Formula & Symmetry & System & Method & Remark & E$_{vac}$ − E$_F$ [eV] \\
\hline
CoMo$_4$Ta$_5$ & - & thin (110)-oriented layer, ~9 Å thick, outermost Co replaced by Pt & DFT-r2SCAN & - & 4.77 \\
tetragonal CuWTi & P4/nmm, #129 & (100) surface plane, 7.8 Å thick layer & vdW-DF & - & 3.36 \\
trigonal Ni$_2$ScLaSi$_2$ & P$\bar{3}$m1, #164 & (11$\bar{2}$0) surface plane, 8.2 Å thick layer & DFT-HSE06 & - & 3.84 \\
tetragonal Al$_2$AgZr$_2$ & P4/mbm, #127 & (100) surface plane, 13.2 Å thick layer & vdW-DF3-opt2 & doubtful: the k-mesh, or the interpolation on it, may be too coarse & 3.98 \\
YbNi2P2 & I4/mmm & (100) surface, 9.6 Å film & r2SCAN+rVV10 & - & 4.10 \\
tetragonal Zn$_2$CuY$_3$ & P4/mmm, #123 & (101) surface plane, 13.2 Å thick layer & DFT (LDA) & - & 3.67 \\
cubic SnZnBa$_2$ & Fm$\bar{3}$m, #225 & (110) surface plane, 8.7 Å thick layer & DFT-r2SCAN & - & 2.83 \\
YZrAs & I4/mmm & (100) surface, 8.1 Å film & DFT-r2SCAN & - & 3.49 \\
tetragonal CuPt$_4$Nb$_5$ & P4/mmm, #123 & (110) surface plane, 5.9 Å thick layer & SG4 & - & 4.25 \\
TaSnSSe3 & - & Bi substituting for Se (next to 1 Sn and 2 Ta) in a sheet, 16.7% Bi & AM05 & doubtful & 4.80 \\
Ga4AlPSb4 & Imm2 & (100) surface, 6.4 Å film & rev-vdW-DF2 & doubtful & 4.73 \\
TiIrP & P-62m & (10-10) surface, 16.1 Å film & DFT-r2SCAN & - & 4.05 \\
YZrHCl & R3m & (11-20) surface, 5.3 Å film & DFT-PBEsol & - & 3.07 \\
Ir$_5$Cr & - & thin (10$\bar{1}$0)-oriented layer, approximately 12 Å in thickness, {11-20}-oriented in the parent hexagonal frame, rhodium in place of the outermost iridium & DFT-r2SCAN & doubtful: a missing or small moment may come from starting with too little spin, or none & 4.38 \\
WOF3 & Cmcm & sheet, 2 layers & vdW-DF2 & doubtful & 5.85 \\
monoclinic Au$_2$SbF$_8$ & C2/m, #12 & 2D sheet, 2L & r2SCAN+D3(BJ) & - & 8.09 \\
tetragonal Zn$_2$IrMg & I4/mmm, #139 & (100) surface plane, 7.6 Å thick layer & r2SCAN+SOC & - & 4.16 \\
hexagonal VCaB$_4$ & P6/mmm, #191 & (11$\bar{2}$0) surface plane, 9.1 Å thick layer & DFT-r2SCAN & - & 3.33 \\
hexagonal Mo$_2$TaC & P6$_3$/mmc, #194 & (11$\bar{2}$0) surface plane, 6.0 Å thick layer & HSE03 & doubtful: the cells may differ in a second way, such as a distortion that only some of them made, so their differences needn't come from the stated change & 3.68 \\
TiTaSb & I4/mmm & (100) surface, 4.0 Å film & DFT-PBEsol & - & 4.28 \\
HfZr2N & Cmc21 & (100) surface, 4.8 Å film & rev-vdW-DF2 & - & 3.46 \\
orthorhombic Al$_3$NiRh$_2$Zr$_2$Hf & Amm2, #38 & (010) surface plane, 12.1 Å thick layer & vdW-DF3-opt1 & - & 4.02 \\
orthorhombic CuNiSc & Cmcm, #63 & (100) surface plane, 7.9 Å thick layer & DFT-PBEsol & - & 4.10 \\
cubic GaIrTiMg & F$\bar{4}$3m, #216 & (110) surface plane, 6.6 Å thick layer & HSEsol+SOC & - & 4.08 \\
orthorhombic Ga$_2$Ru & Fddd, #70 & (001) surface plane, 8.7 Å thick layer & DFT-PBEsol & - & 4.48 \\
monoclinic AuLiP$_2$ & C2/m, #12 & (010) surface plane, 11.3 Å thick layer & HSEsol & - & 5.01 \\
tetragonal AlAg & P4/nmm, #129 & (100) surface plane, 5.7 Å thick layer & r2SCAN+D3(BJ)+SOC & - & 4.18 \\
monoclinic MnCuSrTe$_3$ & P2$_1$/m, #11 & (001) surface plane, 9.0 Å thick layer & DFT-PBEsol & - & 4.88 \\
AuZn2Ga & - & (110) film, about 7 Å thick, with Hf for the outermost Au & rMS-RPBEl & - & 3.55 \\
tetragonal AlGa$_2$AgLa & I$\bar{4}$m2, #119 & (100) surface plane, 6.4 Å thick layer & DFT-r2SCAN & - & 3.71 \\
triclinic AgC$_2$S$_2$O$_6$F$_6$ (silver(II) triflate) & P$\bar{1}$, #2 & 2D sheet, 2L & rVV10 & - & 7.08 \\
trigonal AgAu & P$\bar{3}$m1, #164 & (10$\bar{1}$1) surface plane, 9.6 Å thick layer & DFT-HSE06 & doubtful & 4.66 \\